DFT results

Calculations on the Mg-Ag-Zn compound MgAg4Zn4 (I4/mmm) with DFT-r2SCAN yield a bulk elastic modulus of 94 GPa. With DFT-r2SCAN, we obtain for the Sc-Ta-Pd compound Sc2TaPd9 (P4/mmm) a bulk elastic modulus of 178 GPa. With DFT-r2SCAN, we obtain for strontium magnesium zinc silicide (SrMg2ZnSi) (I4mm) a bulk elastic modulus of 49 GPa. With DFT-r2SCAN, we obtain for calcium zinc phosphide (CaZn2P2) (P-3m1) a bulk elastic modulus of 74 GPa. With r2SCAN+rVV10, we obtain for Ca6RhBi2 (P-62m) a bulk elastic modulus of 39 GPa. With r2SCAN+rVV10, we obtain for GeRh2SiSr2 (P4mm) a bulk elastic modulus of 40 GPa. Calculations on TiAsTe (Immm) with DFT-r2SCAN yield a bulk elastic modulus of 87 GPa. Calculations on silver scandium hafnium sulfide (AgScHfS4) (Imma) with DFT-r2SCAN yield a bulk elastic modulus of 76 GPa. Calculations on TaNb (Cmmm) with DFT-r2SCAN yield a bulk elastic modulus of 189 GPa. Calculations on the Nb-Rh-Zn compound Nb2RhZn (Pmmm) with DFT-r2SCAN yield a bulk elastic modulus of 192 GPa. With DFT-r2SCAN, we obtain for Mn3Se4 (P-1) a bulk elastic modulus of 45 GPa. With DFT-r2SCAN, we obtain for CrAl10 (Fd-3m) a bulk elastic modulus of 90 GPa.